{"compound": "HfO2 in the polar orthorhombic (Pca2₁) phase with anion-site N (3.12%) and compensating vacancies on 1.56% of the O sites", "system": "σ = 0, Hf32O61N2 supercell", "method": "r2SCAN", "mean strain-clamped static permittivity, electronic plus ionic": 21.4, "static k value along the long a-axis at fixed strain": 19.3, "strain-clamped static dielectric constant εbb": 22.7, "static k value along the polar c axis at fixed strain": 22.3}
{"compound": "tetragonal (P42/nmc) ZrO2 with Zn on 3.12% of the cation sites and compensating vacancies on 1.56% of the O sites", "system": "clamped to the polar phase's (001) plane at -2% biaxial strain, in its own lowest orientation, one quasi-random Zr31ZnO63 cell", "method": "PBEsol", "remark": "the same calculation in r2SCAN+rVV10 missed its lab check", "mean strain-clamped static permittivity, electronic plus ionic": 47.6, "static relative permittivity perpendicular to the film (constant strain, fourfold axis normal to the film)": 20.1, "lowest principal static dielectric constant at constant strain": 20.1, "intermediate principal value of the clamped static dielectric tensor": 54.7, "maximum principal value of the clamped static dielectric tensor (constant strain)": 68.1}
{"compound": "rock-salt MgO with 1 Be for Mg in 16 formula units", "system": "(111) film at +2% biaxial strain, space group Cm, pseudocubic axes a ≤ b ≤ c, single domain at 0 K and fixed strain", "method": "PBEsol", "remark": "the same calculation in r2SCAN+rVV10 missed its lab check; r2SCAN+rVV10 misses the rise in permittivity seen in real (Be,Mg)O films", "avg. static dielectric constant κ": 11.2, "static dielectric constant perpendicular to the film": 11.0, "static k-value in the a direction": 11.0, "εb(0)": 11.3, "static k value in the c direction": 11.3}
{"compound": "a (001) superlattice of perovskite SrTiO3 and SrHfO3", "system": "1 and 1 cation planes in turn, stress-free, space group Pc, pseudocubic axes a ≤ b, single domain at 0 K and fixed strain", "method": "PBEsol", "remark": "the same calculation in r2SCAN+rVV10 missed its lab check; the cell is polar, so this may be a frozen ferroelectric's response; its symmetry isn't settled; omits the quantum motion that keeps real SrTiO3 non-polar", "avg. static dielectric constant κ": 49.3, "static dielectric constant perpendicular to the layers": 49.2, "static k-value in the a direction": 49.3, "εb(0)": 49.3, "static k value in the c direction": 49.1}
{"compound": "tetragonal (P42/nmc) ZrO2:Pb with Pb at a cation-site fraction of 9.38% and compensating V_O at an O-site fraction of 4.69%", "system": "σ = 0, single SQS configuration, Zr29Pb3O61", "method": "r²SCAN+rVV10", "remark": "this method missed its lab check; the tetragonal cell is distorted, and is tetragonal only on average", "mean strain-clamped static permittivity, electronic plus ionic": 31.1, "lowest principal static dielectric constant at constant strain": 26.1, "intermediate principal value of the clamped static dielectric tensor": 31.4, "maximum principal value of the clamped static dielectric tensor (constant strain)": 35.9}
{"compound": "P42/nmc tetragonal HfO2 containing 6.25% lanthanum and 6.25% niobium on the metal sites", "system": "σ = 0, single SQS configuration, Hf28La2Nb2O64", "method": "LDA", "remark": "the same calculation in r2SCAN+rVV10 missed its lab check", "mean strain-clamped static permittivity, electronic plus ionic": 50.8, "lowest principal static dielectric constant at constant strain": 22.8, "intermediate principal value of the clamped static dielectric tensor": 58.5, "maximum principal value of the clamped static dielectric tensor (constant strain)": 71.1}
{"compound": "P21/c-phase ZrO2 with 3.12% of cation sites Gd, 3.12% of cation sites Ga and 1.56% of O sites vacant to compensate charge", "system": "σ = 0, single SQS configuration, Zr30GdGaO63", "method": "r²SCAN+rVV10", "mean strain-clamped static permittivity, electronic plus ionic": 19.8, "lowest principal static dielectric constant at constant strain": 16.9, "intermediate principal value of the clamped static dielectric tensor": 20.7, "maximum principal value of the clamped static dielectric tensor (constant strain)": 21.8}
{"compound": "Er-substituted anatase TiO2 with 2 Er on the Ti sublattice and 1 vacancy on the O sublattice per 12 f.u.", "system": "space group P1, lowest-energy configuration sampled, fully relaxed at zero pressure, a ≤ b in the parent anatase frame, single domain, strain held fixed, 0 K", "method": "PBEsol", "remark": "the same calculation in r2SCAN+rVV10 missed its lab check; the cell is polar, so this may be a frozen ferroelectric's response", "avg. static dielectric constant κ": 35.6, "static k-value in the a direction": 54.4, "εb(0)": 29.6, "static k value in the c direction": 22.8}
{"compound": "monoclinic P21/c Hf0.5Zr0.5O2 doped with 6.25% Ti on the cation sites", "system": "Hf15Zr15Ti2O64 SQS supercell, one configuration, matched to the polar phase's (001) plane at +3% biaxial strain, own lowest-energy orientation", "method": "r2SCAN", "remark": "not checked against measurements", "mean strain-clamped static permittivity, electronic plus ionic": 20.8, "out-of-plane static dielectric constant at constant strain, long and twofold axes lying in the film plane": 23.5, "⟨ε∞⟩": 4.79, "lowest principal static dielectric constant at constant strain": 16.9, "intermediate principal value of the clamped static dielectric tensor": 21.7, "maximum principal value of the clamped static dielectric tensor (constant strain)": 23.8}
{"compound": "perovskite SrHfO3 with 2 N for O and 1 O vacancy in 8 formula units", "system": "lowest arrangement found, stress-free, space group P1, pseudocubic axes a ≤ b ≤ c, single domain at 0 K and fixed strain", "method": "PBEsol", "remark": "the same calculation in r2SCAN+rVV10 missed its lab check", "avg. static dielectric constant κ": 29.9, "static k-value in the a direction": 30.0, "εb(0)": 31.0, "static k value in the c direction": 28.6}
{"compound": "perovskite-phase SrTiO3", "system": "(110) film at -0.5% biaxial strain, space group Cm, pseudocubic axes a ≤ b, single domain at 0 K and fixed strain", "method": "r²SCAN+rVV10 with PBEsol's Born charges and ε∞", "remark": "this method missed its lab check; a very soft mode makes the permittivity uncertain normal to the film; functionals disagree on whether it's polar; the cell is polar, so this may be a frozen ferroelectric's response; its symmetry isn't settled; omits the quantum motion that keeps real SrTiO3 non-polar", "avg. static dielectric constant κ": 1170, "static dielectric constant perpendicular to the film": 840, "static k-value in the a direction": 1400, "εb(0)": 1270, "static k value in the c direction": 830}
{"compound": "tetragonal (P42/nmc) ZrO2 with Ti on 6.25% of the cation sites", "system": "clamped to the polar phase's (001) plane at +1% biaxial strain, in its own lowest orientation, one quasi-random Zr30Ti2O64 cell", "method": "r²SCAN+rVV10", "remark": "this method missed its lab check; the tetragonal cell is distorted, and is tetragonal only on average", "mean strain-clamped static permittivity, electronic plus ionic": 42.2, "static κ normal to the film at fixed strain, in-plane fourfold axis": 58.0, "lowest principal static dielectric constant at constant strain": 18.2, "intermediate principal value of the clamped static dielectric tensor": 47.5, "maximum principal value of the clamped static dielectric tensor (constant strain)": 60.8}
{"compound": "tetragonal (P42/nmc) Hf0.5Zr0.5O2:Ca with Ca at a cation-site fraction of 3.12% and compensating V_O at an O-site fraction of 1.56%", "system": "Zr16Hf15CaO63 SQS supercell, one configuration, matched to the polar phase's (111) plane at -1% biaxial strain, own lowest-energy orientation", "method": "PBEsol", "remark": "the same calculation in r2SCAN+rVV10 missed its lab check; the tetragonal cell is distorted, and is tetragonal only on average", "mean strain-clamped static permittivity, electronic plus ionic": 32.5, "clamped out-of-plane static dielectric constant, with the fourfold axis tilted about 55° from the normal": 30.5, "lowest principal static dielectric constant at constant strain": 23.2, "intermediate principal value of the clamped static dielectric tensor": 32.5, "maximum principal value of the clamped static dielectric tensor (constant strain)": 41.6}
{"compound": "perovskite SrTiO3 with 4 Ba for Sr in 8 formula units", "system": "one quasi-random cell, (001) film clamped to the lattice of LaNiO3, space group P42mc, pseudocubic axes a ≤ b, single domain at 0 K and fixed strain", "method": "PBEsol", "remark": "the same calculation in r2SCAN+rVV10 missed its lab check; functionals give different forms of the perovskite cell; for one orientation of the dopants; the cell is polar, so this may be a frozen ferroelectric's response; omits the quantum motion that keeps real SrTiO3 non-polar", "avg. static dielectric constant κ": 37.0, "static dielectric constant perpendicular to the film": 18.6, "static k-value in the a direction": 46.3, "εb(0)": 46.3, "static k value in the c direction": 18.6}
{"compound": "P21/c-phase ZrO2 with 6.25% of cation sites Gd, 3.12% of cation sites Ge and 1.56% of O sites vacant to compensate charge", "system": "σ = 0, single SQS configuration, Zr29Gd2GeO63", "method": "r²SCAN+rVV10", "mean strain-clamped static permittivity, electronic plus ionic": 19.5, "lowest principal static dielectric constant at constant strain": 16.3, "intermediate principal value of the clamped static dielectric tensor": 20.4, "maximum principal value of the clamped static dielectric tensor (constant strain)": 22.0}
{"compound": "polar orthorhombic HfO2 (space group 29) with cation-site Nd at 6.25% and compensating O vacancies on 1.56% of the O sublattice", "system": "film orientation (111), -2% biaxial strain, Hf30Nd2O63 simulation cell, one quasi-random structure", "method": "r²SCAN+rVV10", "remark": "not checked against measurements", "mean strain-clamped static permittivity, electronic plus ionic": 21.0, "through-thickness static dielectric constant at fixed strain": 22.9, "⟨ε∞⟩": 4.70, "static k value along the long a-axis at fixed strain": 18.7, "strain-clamped static dielectric constant εbb": 21.8, "static k value along the polar c axis at fixed strain": 22.7}
{"compound": "tetragonal (P42/nmc) HfO2 with Al on 6.25% of the cation sites and compensating vacancies on 1.56% of the O sites", "system": "clamped to the polar phase's (111) plane at 0% biaxial strain, in its own lowest orientation, one quasi-random Hf30Al2O63 cell", "method": "r2SCAN", "remark": "the same calculation in r2SCAN+rVV10 missed its lab check; the tetragonal cell is distorted, and is tetragonal only on average", "mean strain-clamped static permittivity, electronic plus ionic": 29.5, "clamped out-of-plane static dielectric constant, with the fourfold axis tilted about 55° from the normal": 30.0, "lowest principal static dielectric constant at constant strain": 20.8, "intermediate principal value of the clamped static dielectric tensor": 31.6, "maximum principal value of the clamped static dielectric tensor (constant strain)": 36.0}
{"compound": "substoichiometric polar Pca2_1 Hf0.5Zr0.5O2 with uncompensated oxygen vacancies occupying 1.56% of the O sublattice", "system": "film orientation (001), 0% biaxial strain, Hf16Zr16O63 simulation cell, one quasi-random structure", "method": "LDA", "remark": "not checked against measurements", "mean strain-clamped static permittivity, electronic plus ionic": 22.8, "through-thickness static dielectric constant at fixed strain": 23.1, "⟨ε∞⟩": 5.56, "static k value along the long a-axis at fixed strain": 20.3, "strain-clamped static dielectric constant εbb": 25.0, "static k value along the polar c axis at fixed strain": 23.1}
{"compound": "Ce-doped tetragonal Hf0.5Zr0.5O2 (P42/nmc) with 6.25% of the cation sites substituted", "system": "Hf15Zr15Ce2O64 SQS supercell, one configuration, matched to the polar phase's (111) plane at +2% biaxial strain, own lowest-energy orientation", "method": "r²SCAN+rVV10", "remark": "this method missed its lab check; the tetragonal cell is distorted, and is tetragonal only on average", "mean strain-clamped static permittivity, electronic plus ionic": 29.2, "clamped out-of-plane static dielectric constant, with the fourfold axis tilted about 55° from the normal": 26.1, "lowest principal static dielectric constant at constant strain": 19.6, "intermediate principal value of the clamped static dielectric tensor": 30.4, "maximum principal value of the clamped static dielectric tensor (constant strain)": 37.6}
{"compound": "tetragonal (P42/nmc) ZrO2:Mg with Mg at a cation-site fraction of 9.38% and compensating V_O at an O-site fraction of 4.69%", "system": "σ = 0, single SQS configuration, Zr29Mg3O61", "method": "r2SCAN", "remark": "the same calculation in r2SCAN+rVV10 missed its lab check; the atoms moved further after the cell was relaxed, which leaves some stress", "mean strain-clamped static permittivity, electronic plus ionic": 36.1, "lowest principal static dielectric constant at constant strain": 23.7, "intermediate principal value of the clamped static dielectric tensor": 41.2, "maximum principal value of the clamped static dielectric tensor (constant strain)": 43.3}
{"compound": "tetragonal (P42/nmc) ZrO2 with Mg on 3.12% of the cation sites and W on 3.12% of the cation sites", "system": "stress-free, one quasi-random Zr30MgWO64 cell", "method": "r²SCAN+rVV10", "remark": "this method missed its lab check", "mean strain-clamped static permittivity, electronic plus ionic": 49.7, "lowest principal static dielectric constant at constant strain": 19.3, "intermediate principal value of the clamped static dielectric tensor": 61.4, "maximum principal value of the clamped static dielectric tensor (constant strain)": 68.4}
{"compound": "t-phase (P42/nmc) ZrO2 with La and Ga dopants on 6.25% and 6.25% of the cation sites and compensating vacancies on 3.12% of the O sublattice", "system": "σ = 0, single SQS configuration, Zr28La2Ga2O62", "method": "LDA", "remark": "the same calculation in r2SCAN+rVV10 missed its lab check; the tetragonal cell is distorted, and is tetragonal only on average", "mean strain-clamped static permittivity, electronic plus ionic": 29.8, "lowest principal static dielectric constant at constant strain": 26.1, "intermediate principal value of the clamped static dielectric tensor": 28.4, "maximum principal value of the clamped static dielectric tensor (constant strain)": 35.0}
{"compound": "Y–Sc co-doped polar o-phase Hf0.5Zr0.5O2 (Pca2_1) with Y on 3.12% and Sc on 3.12% of cation sites, compensated by vacancies on 1.56% of O sites", "system": "σ = 0, single SQS configuration, Hf15Zr15YScO63", "method": "HSE06", "mean strain-clamped static permittivity, electronic plus ionic": 22.4, "static k value along the long a-axis at fixed strain": 19.5, "strain-clamped static dielectric constant εbb": 23.7, "static k value along the polar c axis at fixed strain": 24.1}
{"compound": "Mg-doped monoclinic Hf0.5Zr0.5O2 (P21/c) with Mg on 3.12% of cation sites and charge-compensating vacancies on 1.56% of O sites", "system": "Zr16Hf15MgO63 SQS supercell, one configuration, matched to the polar phase's (111) plane at +1% biaxial strain, own lowest-energy orientation", "method": "r²SCAN+rVV10", "remark": "not checked against measurements", "mean strain-clamped static permittivity, electronic plus ionic": 19.5, "strain-clamped static relative permittivity normal to the film, long axis at about 55° and twofold axis at about 55° to the normal, which lies in the obtuse angle": 21.0, "⟨ε∞⟩": 4.83, "lowest principal static dielectric constant at constant strain": 17.2, "intermediate principal value of the clamped static dielectric tensor": 19.9, "maximum principal value of the clamped static dielectric tensor (constant strain)": 21.4}